Calculated properties

According to RPA@r2SCAN on r2SCAN+rVV10 geometries, the 180° domain wall on (10-10) in wurtzite CuI (the zigzag inversion boundary IDB*) (remark: not checked against measurements; the functionals may have ended in unlike forms of the wall; a lower form on the path isn't counted; in a short cell, with convergence untested) has a domain wall energy of 57 mJ/m².
At the DFT-r2SCAN level, cleavage on the (001) plane of NbP (niobium phosphide) in I41md (NbAs-type lattice, fracture surfaces ending in Nb and P respectively, their top layers 1.91 Å apart in the bulk) (remark: r2SCAN probably overstates the clean faces' magnetism) shows a cohesive stress at a rigid separation of 1.4 Å of 16.9 GPa, a cohesive stress at a rigid separation of 1.9 Å of 8.87 GPa, a cohesive stress at a rigid separation of 2.6 Å of 3.04 GPa and a cohesive stress at a rigid separation of 3.6 Å of 0.75 GPa.
At the HSE06-D3(BJ)//r2SCAN+rVV10 level, the reaction N-H* + Cu(hfac)2 → N-Cu(hfac)* + Hhfac (first ligand exchange) on β-Si3N4(0001) bearing 6.0 NH2 groups and 6.0 NH groups per nm² (1.50 nm² surface cell) (remark: r2SCAN+rVV10 missed its lab check on barriers) shows an activation energy with respect to the adsorbed reactant of 1.63 eV, a relative energy of the transition state (zero = separated reactants) of 0.19 eV and an activation energy of the reverse reaction starting from the adsorbed products of 0.12 eV.
According to PBEsol on rescaled r2SCAN geometries, a free-standing 0.48 nm diameter [110] nanowire of W2N in I41/amd (9 atoms per repeat, as W6N3, 300 K, current along the wire) (remark: not checked against measurements; partly reconstructed from the ideal cut; functionals differ widely on its moments) has a ballistic quantum conductance at ΔEF = -0.2 eV of 1.72 G₀, a ballistic quantum conductance at ΔEF = -0.1 eV of 1.06 G₀, a ballistic quantum conductance at ΔEF = +0.1 eV of 1.27 G₀ and a ballistic quantum conductance at ΔEF = +0.2 eV of 0.261 G₀.
At the PBEsol on HSE06 geometries level, a Zr_Hf-W_Hf pair in monoclinic hafnium oxide (charge 0, spin 1, about C1 symmetry, nucleus: Zr with 7 O at 2.04 to 2.27 Å, part of the defect, 3.91 Å from the atom with the most spin) shows a Voronoi atomic spin population ρ of 0.028 electrons.
According to HSE06 ΔSCF on r2SCAN+rVV10 geometries, a surface Mg atom (bonded to 5 O; 2.2 Å below the adsorbate-free surface's top heavy atom) beside intact adsorbed SiHCl3 on bare MgO(100) surface (θ = 0.71 nm⁻²) (remark: its lab check passed, but had no case like this; a bond of the surface opens) has a binding energy offset of the magnesium 2p3/2 photoemission peak from the substrate's own peak of 0.48 eV.
At the DFT-r2SCAN level, an Ag_Si center in 3C-silicon carbide (M_tot = 2 μ_B at q = +1, M_tot = 3 μ_B at q = 0) (remark: this method missed its lab check) shows a (+/0) level relative to the valence band maximum of 0.19 eV and a donor ionization energy (+/0) of 1.53 eV.
At the DFT-r2SCAN level, S at the coincidence interface of Ru(0001) with Si-terminated 3C-SiC(111) (most stable interstitial site, one solute atom per 0.76 nm², matched at 4:3 surface cells, rotated by 30°, SiC strained by 1.4% and 1.4%) (remark: not checked against measurements; an idealized interface, with no sites tried inside the SiC) shows an impurity segregation energy with respect to the substitutional position in bulk Ru (negative = attractive) of -0.06 eV.
According to DFT-HSE06, an Ir_B center in BN (boron nitride) in F-43m has a r_min(Ir–N), charge state q = +2 of 1.82 angstrom, an off-center displacement of Ir (charge state +2) of 0.03 angstrom, a r_min(Ir–N), charge state q = +1 of 1.85 angstrom, an off-center displacement of Ir (charge state +1) of 0.09 angstrom, a r_min(Ir–N), charge state q = 0 of 1.88 angstrom and an off-center displacement of Ir (charge state 0) of 0.00 angstrom.
According to binary-encounter-Bethe (BEB) theory on G0W0 levels//ωB97X-D3(BJ), gaseous SiMe2(NMe2) (name: (dimethylamido)dimethylsilicon) (remark: not checked against measurements) has a total ionisation cross section σ_ion for 50 eV electrons of 18.2 Å², a total ionisation cross section σ_ion for 70 eV electrons of 19.0 Å², a total ionisation cross section σ_ion for 100 eV electrons of 18.1 Å², a total ionisation cross section σ_ion for 200 eV electrons of 14.1 Å², a total ionisation cross section σ_ion for 500 eV electrons of 8.08 Å² and a total ionisation cross section σ_ion for 1000 eV electrons of 4.86 Å².
At the RPBE//r2SCAN+rVV10 level, the reaction SiH4(g) → SiH3* + H* (dissociative adsorption; SiH3 goes to the In atom and H to the N atom) at two top atoms that face each other across a trough (bare In and bare N) on adsorbate-free InN(10-10) (1.61 nm² surface cell) (remark: not checked against measurements; other bonds change too; the product isn't quite the equation's) shows an E_rxn (product vs. separated reactants) of -0.41 eV.
At the rev-vdW-DF2 level, an ordered monolayer of the thiol C4H10S (R-SH → RS* + ½ H2, R = butyl) on (110) face of bare niobium (5.21 molecules/nm², 2 per cell) (remark: this kind of calculation missed its lab check; such tilts were far too large) shows an average chain tilt angle with respect to the surface normal of 34.5 deg.